- LaMnFeCrN4 (P31): DFT (r2SCAN) volume per atom 12.7 A^3/atom
- rhombohedral ZrRhMnO₅ (R3m): r²SCAN+U volume per atom 13.0 A^3/atom
- cubic CuMn₂Ti₃O (Fd3̄m): DFT (r2SCAN) volume per atom 13.1 A^3/atom
- orthorhombic Ge₃MoO₆ (C222₁): r²SCAN+U volume per atom 14.9 A^3/atom
- monoclinic FeBi₂Te₅ (P2₁/c): r²SCAN+rVV10 volume per atom 32.6 A^3/atom
- monoclinic Hf₂NiGeTe₅ (Pm): r²SCAN+rVV10 volume per atom 28.0 A^3/atom
- LaTiVO6 (P-1), no spin: DFT (r2SCAN) volume per atom 14.1 A^3/atom
- cubic Fe₅S₈ (P4₃32): r²SCAN+rVV10 volume per atom 17.9 A^3/atom
- orthorhombic ZrRhAlO₅ (Pbca): DFT (r2SCAN) volume per atom 10.2 A^3/atom
- monoclinic ZnNi₂MoP₃ (Pm): r²SCAN+rVV10 volume per atom 13.4 A^3/atom
- orthorhombic V₂HF₃ (Amm2): DFT (r2SCAN) volume per atom 11.3 A^3/atom
- tetragonal Li₁₅Mn₄O₁₃P₇ (P4̄2m): hybrid DFT (HSE06) volume per atom 12.1 A^3/atom
- monoclinic Rh₂Ni₂O₅ (C2/m): r²SCAN+U volume per atom 10.6 A^3/atom
- Th2HfO6 (P21/c): DFT (r2SCAN) volume per atom 13.9 A^3/atom
- monoclinic SnGaBi₂Te₆ (P2₁/m): r²SCAN+rVV10 volume per atom 33.4 A^3/atom
- monoclinic Ga₃Cu₅Cr₂ (P2₁/m): DFT (r2SCAN) volume per atom 13.0 A^3/atom